Computed values

V3Cr3Ge2 in R32, (10-10) surface, 7.5 Å film
functional: HSEsol
remark: doubtful: it includes the strain energy of another functional's geometry
surface energy σ: 3.06 J m-2

KZnSb in P-6m2, In substituting for Zn, 1 in 8
functional: HSE12s
remark: doubtful
total spin moment per cell: 0.000 μ_B
maximum local spin moment: 0.000 μ_B

Be₂S₃TeZn₂ in Cm
functional: DFT (PBEsol)
E_f: -0.75 eV/atom

Nb2Ga3Al3 in P-4m2, W substituting for Nb, 1 in 8
functional: r2SCAN meta-GGA
remark: doubtful
substitution energy: 1.49 eV

CN₆Ti₇ in C2/m, neutral V_Ti defect (site 3 of 4), 42-atom cell
functional: HSEsol
electronic density of states near the Fermi level (within about 0.4 eV): 0.246 states/eV per atom

AgMg₄Pt₂ in R3̄m, neutral Agᵢ defect, 28-atom cell, from the pure elements
functional: r2SCAN meta-GGA
formation energy: -0.03 eV

Au₆Ca₂Sb, (101̄0)-cut slab, about 11 Å thick (on the ordered crystal's own axes), with Ag for the outermost Au
functional: r2SCAN meta-GGA
WF: 3.63 eV

HfSnTe₄ in P3m1, Pb_Sn defect, 1 in 4
functional: HSE06+D3(BJ)
electronic density of states near the Fermi level (within about 0.4 eV): 0.224 states/eV per atom

Cr₃Hf₅N₄Zn₄ in Cm
functional: r2SCAN meta-GGA
remark: doubtful: the cells may differ in a second way, such as a distortion that only some of them made, so their differences needn't come from the stated change
mean atomic volume: 14.0 Å³/atom

Bi₃SbSe₆ (0 1 0) in P2₁/m, 8.2 Å film
functional: HSE06 hybrid DFT
ionization energy: 5.67 eV

Mn₆ScSn₆ in P6/mmm, Sb_Sn defect (site 3 of 3), 1 in 18
functional: r2SCAN meta-GGA
remark: doubtful
total spin moment per cell: 59.13 μ_B

Mo₃S₉SeW₂ in Cm, ultrathin sheet, 1 layer
functional: r2SCAN+D3(BJ)
remark: doubtful
ionization energy: 5.90 eV

Hf₃S₇SeZr in P3m1, I_S defect (site 1 of 7), 1 in 28
functional: HSE06+D3(BJ)
remark: doubtful
total spin moment per cell: 0.500 μ_B
maximum local spin moment: 0.063 μ_B

W2TiVO8 in Imm2, neutral O vacancy (site 2 of 4), 36-atom cell
functional: r2SCAN meta-GGA
average nearest-neighbor outward relaxation at the defect site: -0.493 Å
largest atomic shift in the host crystal: 0.724 Å

Pt₂S₃Se₅Te₂ in P1
functional: r2SCAN+D3(BJ)
electronic density of states near the Fermi level (within about 0.4 eV): 0.210 states/eV per atom
isotropic shear modulus μ (Hill approximation): 16.81 GPa
isotropic Young's modulus in the Voigt–Reuss–Hill (VRH) scheme: 42.62 GPa
highest Γ-point phonon frequency of the simulation cell: 291.5 1/cm
Voigt-Reuss-Hill Poisson ratio ν_VRH: 0.267
speed of sound (longitudinal, polycrystalline): 2.825 km/s

ZnSnSb2 in I-42d, Mg substituting for Zn, 1 in 10
functional: PET-OMat-S (machine-learned potential)
substitution energy: -0.23 eV